Crystal	Space group	System	Theory	Remark	Electron affinity χ [eV]	experiment
PtSnSe	-	(100) surface slab, ca. 9 Å thick, outermost tin exchanged for silicon	DFT-LDA	-	5.0	-
Ca2RhF8 (100)	C2/m	9.0 Å thick	HSE06 hybrid DFT	-	5.0	-
B2PAs (110)	I-42d	8.2 Å thick	PBEsol+D3(BJ)	-	4.8	-
GaAlAsSb (010)	Pmc2_1	14.4 Å thick	TASK	-	3.8	-
CaLaAgSe3 (010)	P2_1/m	8.3 Å thick	N12-SX	-	3.2	-
LiAg3Ru2O6 (010)	C2/m	4.4 Å thick	HSE06 hybrid DFT	-	5.3	-
AcCN2F (010)	P2_1/m	6.2 Å thick	HSE06 hybrid DFT	-	1.1	-
Zr2Pt3Se10	C2/m	sheet, 1 layer	r2SCAN+D3(BJ)	-	4.6	-
Ga2Al2PSb3 (010)	Cm	8.4 Å thick	DFT (PBEsol)	-	4.2	-
TiGeN2O (010)	Cc	9.0 Å thick	AM05	-	3.0	-
BaCrS2 (001)	P4/nmm	9.0 Å thick	HSE06 hybrid DFT	doubtful	2.6	-
Li2TlCl3	-	(010) surface slab, roughly 8 angstroms thick, using the ordered phase's crystallographic axes, outermost thallium atoms replaced by rubidium	r2SCAN meta-GGA	-	1.5	-
Cs5F4Cl (110)	C2/m	8.1 Å thick	r2SCAN meta-GGA	-	0.5	-
Cs2Li3I5 (010)	C2/m	9.3 Å thick	HSE06 hybrid DFT	-	1.6	-
zirconium(IV) sulfide (ZrS2)	P2_1/m	(100) facet, 4.8 Å thick	r2SCAN+rVV10	-	5.0	-
WSTe	P6_3mc	2D sheet, number of layers: 1	DFT (PBEsol)	doubtful	3.1	-
CsYCdBr6 (11-20)	P312	14.3 Å thick	DFT (PBEsol)	-	3.7	-
InAl4PSb4 (100)	I-4	19.2 Å thick	HSE06 hybrid DFT	-	4.2	-
CsScCdCl6 (11-20)	P312	6.7 Å thick	MS-PBEl	-	3.4	-
PbSnS2 (10-10)	P-3m1	11.9 Å thick	HSE06 hybrid DFT	-	3.8	-
Cd3Hg2S2Te3 (11-20)	R3m	4.4 Å thick	HSE06 hybrid DFT	-	3.4	-
AgZnGaTe3	Cm	(010) surface, 8.7 Å film	mTASK	-	2.9	-
CrPS3Te	C2/m	2D sheet, 2 monolayers	mTASK	-	4.6	-
β-copper iodide	P-3m1	2D sheet, number of layers: 1	HISS+SOC	-	2.1	CuI (F-43m): electron affinity = 2.1 eV